compound  space group  case  method  remark  result
bare Co(0001)  -  surface Co atom (bonded to 9 Co, and to N of the adsorbate; level with the adsorbate-free surface's top heavy atom) beside intact adsorbed pyrrole, coverage 1.19 per nm²  RPBE ΔSCF on r2SCAN+rVV10 geometries  its lab check passed, but had no case like this; about the mean of a spin-split line  Co 2p3/2 BE shift from the substrate signal -0.12 eV
5-atom rhodium cluster on the α-cristobalite SiO$_{2}$(101) surface functionalized with 4.9 Si-CH$_{3}$ groups/nm²  -  -  r2SCAN+rVV10  this method missed its lab check; reactions weren't searched for, so a lower one may exist  ΔE (surface-bond-breaking vs lowest-energy intact configuration) -0.45 eV
the gas-phase ion-pair formation e⁻ + Al(OiPr)3 → Al(OiPr)2⁻ + OiPr⁺ (rearranged) + e⁻  -  -  PBE0-D3(BJ)//ωB97X-D3(BJ)  not checked against measurements  0 K thermochemical threshold energy 8.92 eV
a single P adatom on bare θ-TaN(0001), ending in Ta  -  -  rev-vdW-DF2  -  nearest-neighbour distance to Ta at the saddle point for the most facile hop 2.41 Å; Δz from the clean surface's topmost atom, at the saddle point of the hop with the lowest activation energy 1.90 Å; net atomic charge from Bader analysis at the saddle of the easiest hop -0.97 e; abs(m$_{s}$) of the adatom from Hirshfeld partitioning, saddle point of the lowest-barrier hop 0.00 μB
HfO$_{2}$ (Pbcn, SG 60) with tellurium at 3.12% of cation sites  -  σ = 0, single SQS configuration, Hf$_{31}$TeO$_{64}$  r2SCAN+rVV10  -  average Bader charge of Te 2.50 e; average Bader charge of Hf 2.74 e; average Bader charge of O -1.37 e
gas-phase dissociative electron attachment e⁻ + MoOCl(OtBu) → MoO(OtBu)⁻ + Cl  -  -  B2GP-PLYP-D3(BJ)//ωB97X-D3(BJ)  not checked against measurements  0 K thermochemical threshold energy 3.45 eV
tetragonal (P4mm) PbTiO$_{3}$(001) sandwiched between short-circuited Pd(001) electrodes  -  17 cation planes thick, ending in TiO2, fcc Pd strained to fit the film, abrupt single-domain model  spin-polarized r2SCAN+rVV10 on geometries relaxed without spin  the same calculation in r2SCAN+rVV10 missed its lab check; carriers spilled into the film in r2SCAN+rVV10, so barriers and fields reflect a pinned band edge, not the interface; includes any change in the interface's bonding  change in electron Schottky barrier height on polarization reversal (P away from minus toward the electrode) 1.18 eV
gaseous AlMe(OH2)  -  name: aqua(methyl)aluminium  r2SCAN-D4//ωB97X-D3(BJ)  not checked against measurements; more diffuse functions might bind the anion more; the ion is at best metastable; a dipole-bound anion wouldn't show in this basis  adiabatic EA with the anion optimized to a complex of weakly interacting fragments 0.18 eV
CH$_{3}$CH$_{2}$CH$_{2}$(ads) → CH$_{3}$CHCH$_{2}$(ads) + H(ads) on Al-terminated Al$_{3}$Ta(110)  -  -  rev-vdW-DF2  not checked against measurements  ΔE$_{rxn}$ (species adsorbed separately) 0.79 eV
monoclinic P21/c Hf$_{0.5}$Zr$_{0.5}$O$_{2}$ with 3.12% cation-site Zn doping and 1.56% of O sites vacant for charge compensation  -  epitaxial constraint: polar phase (111), biaxial strain -2%, orientation of lowest energy for this phase, 1 SQS, Zr$_{16}$Hf$_{15}$ZnO$_{63}$  DFT (PBEsol)  not checked against measurements; the monoclinic phase is strongly distorted  shortest pseudocubic lattice parameter 5.039 Å; intermediate axis length of the pseudocubic unit cell 5.148 Å; longest pseudocubic lattice constant 5.338 Å
Al  Fm$\bar{3}$m, #225  W_Al + N_i defect complex, separated by 4.29 Å, 1 host atom adjacent to both, 4 Al around N, 108-site supercell  r2SCAN meta-GGA  not checked against measurements; the interaction reaches far, so further shells and periodic images may matter; may not be converged with the k-mesh  binding energy of the complex (positive if association is favoured) 0.114 eV
4H-SiC  P6$_{3}$mc, #186  Sc-on-C substitution (ScC), polytype 4H, h site, charge q = +1, relaxed off-site into a configuration resembling Sc_i–V_C, free-carrier scattering omitted, defect density 1e20/cm³, directional average  HSE06 (partly with r2SCAN force constants) + T-matrix and Boltzmann transport  the same calculation in r2SCAN missed its lab check on dopants that give free carriers; the defect's scattering is probably a little low; from a small supercell, whose images affect the defect strongly  lattice thermal conductivity at room temperature with defect scattering from force-constant changes only 210 W/m·K